DFT results

| formula | space group | system | functional | remark | result |
|---|---|---|---|---|---|
| HI adsorbed on Si-terminated Mo5Si3(110) | - | - | rev-vdW-DF2 | this method missed its lab check; some starts fell apart, so it may be short-lived | adsorption energy, with more negative values meaning stronger binding -0.52 eV |
| methylated amorphous SiO2 (a model of SiOCH), with 2.8 Si-CH3 and 1.4 OH per nm² | - | benzenethiol adsorbed, 1.45 nm² cell | transition-state theory on HSE06-D3(BJ)//r2SCAN+rVV10 | not checked against measurements; one patch of a glass that a learned potential made; the slab may have a lower form | Arrhenius activation energy E_a,des for desorption of the intact molecule, T = 250 °C 0.86 eV; common logarithm of k_des in s⁻¹ for the molecularly adsorbed species leaving intact at 150 °C 6.7; common logarithm of k_des in s⁻¹ for the molecularly adsorbed species leaving intact at 250 °C 8.7; common logarithm of k_des in s⁻¹ for the molecularly adsorbed species leaving intact at 350 °C 10.0; common logarithm of k_des in s⁻¹ for the molecularly adsorbed species leaving intact at 450 °C 11.0 |
| reaction MoH2Cp2* → MoH2(Cp)* + (Cp)* on Mo(110) precovered with 4.6 H per nm² | - | 1.75 nm² cell | RPBE//rev-vdW-DF2 | the clean surface was searched harder than the layer; the clean surface's value is doubtful | transition-state destabilisation relative to the clean surface, both energies referenced to the gas (positive = less stable) 0.09 eV |
| amorphous Ga2O3 (a-Ga2O3) | - | Ga atom (bonded to 5 O; 3.75 Å from the defect) at an O vacancy (charge 0; the missing O was bonded to 3 Ga; nearest metals Ga at 1.3 Å, Ga at 1.7 Å, Ga at 3.0 Å, Ga at 3.2 Å and Ga at 3.3 Å) | HSE06 on r2SCAN geometries | such values missed their lab check; a learned potential made the glass; includes a lasting rearrangement of the glass | nuclear quadrupole coupling constant C_Q of ⁷¹Ga -17.9 MHz |
| breakup of the adsorbed acetylacetonate complex Co(CH3C(O)CHC(CH2)O)(acac) into the adsorbates Co(acac) and CH3C(O)CHC(CH2)O on cobalt/silicon-terminated CoSi(100) | - | acac: acetylacetonate | harmonic transition-state theory on r2SCAN+rVV10//rev-vdW-DF2 | the same calculation in rev-vdW-DF2 missed its lab check on barriers; the energy of spin polarization is rev-vdW-DF2's; DFT didn't follow the whole path; the slab's lower magnetic state isn't used | log10 of the forward rate constant in s⁻¹ at 200 °C 0.5; log10 of the forward rate constant in s⁻¹ at 300 °C 2.8; log10 of the forward rate constant in s⁻¹ at 400 °C 4.4; log10 of the backward rate constant in site⁻¹ s⁻¹ at 300 °C and unit coverages -3.0 |
| dissociation of adsorbed CH3NH2 into adsorbed CH3NH and H on Ru(10-15) | - | - | rev-vdW-DF2 | this method missed its lab check | barrier height from the adsorbed reactant to the transition state 0.85 eV; TS energy vs. gas-phase reactant -0.71 eV |
| baddeleyite-type HfO2 | - | fluorine in an interstitial position, net spin 2 μB at charge +1 and 1 μB at charge 0, in a metastable form at charge +1 | DD-r2SCAN | the same atoms are lower as another defect; such values missed their lab check | vertical emission energy for radiative capture of an electron by the defect in charge state +1 4.44 eV |
| the gas-phase dissociative electron attachment e⁻ + TaCl5(thf) → TaCl4(thf)⁻ + Cl | - | thf: tetrahydrofuran | ωB97M-V//ωB97X-D3(BJ) | not checked against measurements | E_th (thermochemical, 0 K) 2.10 eV |
| initially bare Ge(100), with buckled dimers (p(2×2)), after adsorbing 1.6 N per nm² | - | 1.28 nm² cell | r2SCAN+rVV10 | a rebuilt layer, which a real surface needn't reach; from a provisional projection | ⟨ICOHP⟩ of N–Ge bonds for an added N atom bound to 3 Ge with at least one of them over 0.6 Å higher than itself -6.77 eV; average N-Ge bond order (ICOBI) for added N bonded to 3 Ge (at least one of them more than 0.6 Å above the N) 0.89 |
| B2 AlPd | Pm-3m | averaged over orientations, single crystal with fully diffuse surfaces | r2SCAN + a Boltzmann size-effect model | not checked against measurements; its bulk resistivity comes from a calculation that missed its lab check | film resistivity ρ at t = 5 nm, T = 295 K 15.6 micro-ohm cm; film resistivity ρ at t = 10 nm, T = 295 K 11.7 micro-ohm cm; film resistivity ρ at t = 20 nm, T = 295 K 9.51 micro-ohm cm; film resistivity ρ at t = 50 nm, T = 295 K 8.11 micro-ohm cm |
| amorphous InGaZnO4 (a-InGaZnO4) | - | Ga atom (with a share of the trapped electrons; neighbours O at 1.92, 1.97 and 1.98 Å; nearest metal Ga at 2.60 Å; 2.16 Å from the defect) at an O vacancy holding one H (charge -1; as H on metal; the missing O was bonded to 1 In, 1 Ga and 1 Zn; nearest metals Zn at 2.0 Å, In at 2.1 Å, Ga at 2.2 Å, Ga at 2.6 Å and Ga at 2.9 Å) | r2SCAN | such values missed their lab check; a learned potential made the glass; it may ionize in a larger cell; metals trap two of the electrons, and in HSE06 such forms are almost never as stable as charge +1 | nuclear quadrupole coupling constant C_Q of ⁷¹Ga -26.2 MHz; quadrupolar asymmetry parameter η_Q 0.69 |
| a-Ta2O5 (4.7 OH/nm²) | - | bis(acetylacetonato)dioxomolybdenum adsorbed, 1.27 nm² cell, gas at 10 Pa | transition-state theory on optB88-vdW//r2SCAN+rVV10 | not checked against measurements; one patch of a glass that a learned potential made; the slab has a lower form | common logarithm of the fraction of sites occupied by the intact molecule at equilibrium at 250 °C, disregarding reactions 0.0 |
| a-Ga-Zn-O (cation ratio Ga:Zn = 5:1) | - | O atom (bonded to 3 Ga and 1 Zn at 1.95 to 2.25 Å), defect-free, quenched sample 1 | HSE06 on r2SCAN geometries | such values missed their lab check; a learned potential made the glass; the sign means little, as η is near 1 | ¹⁷O QCC (C_Q) -2.78 MHz |
| first Si-N hydrolysis intermediate (silicon nitride cluster model Si(NHSiH3)2F-NHSiH3, NH3-assisted, aqueous) | - | 3 further explicit waters, etchant at 1 mol/L, associative path; at this point: adduct | ωB97M-V/SMD//B3LYP-D4 | - | Si–N(leaving group) Wiberg bond index 0.68; q_IAO(central Si) 1.76 e; partial charge on the leaving nitrogen from intrinsic atomic orbital analysis -1.16 e; Wiberg bond order (WBO) of the new silicon–oxygen bond 0.53 |
| wurtzite ZnO(0001) surface, pre-fluorinated with 5.6 bridging F per nm², onto which 1.8 HF per nm² have been adsorbed | - | removal of one surface atom as H2O(g), 1.08 nm² cell | HSE06//r2SCAN+rVV10 | not checked against measurements; a rebuilt layer, which a real surface needn't reach; an upper bound; the polar slab has an unscreened field | removal energy at the easiest site found, with any ligands taken from the surface 1.91 eV |
| theta-Al2O3 | C2/m | vacancy of Al next to a vacancy of O, charge 0, spin 1/2, on the Al site with 4 O at a mean 1.77 Å and the O site with 3 Al at a mean 1.83 Å, about Cs symmetry, nucleus: O with 4 Al at 1.81 to 2.03 Å, 2.61 Å from the atom with the most spin, mean of 2 alike | PBEsol on HSE06 geometries | - | ¹⁷O isotropic hyperfine coupling constant -5.20 MHz; ¹⁷O dipolar hyperfine coupling T (A∥ = a_iso + 2T) -6.70 MHz; ¹⁷O nuclear quadrupole coupling e²Qq/h -0.91 MHz; local spin population from Voronoi analysis 0.039 electrons |